We ran r²SCAN on magnesium aluminate (MgAl$_{2}$O$_{4}$) in P3m1 and found that its maximum longitudinal piezoelectric modulus e is 0.14 C/m2, its largest longitudinal piezoelectric charge coefficient is 0.5 pC/N, its max. piezo charge constant d (shear mode) is 0.8 pC/N, its magnitude of the hydrostatic piezoelectric strain constant is 0.1 pC/N, its longitudinal g$_{max}$ is 6.3 mV m/N and its largest squared thickness coupling factor is 0.1 %.
We ran r²SCAN and HSE06 on MgSbF$_{6}$ in R-3 and found that its largest ω$_{LO}$ among the polar modes is 574 cm⁻¹.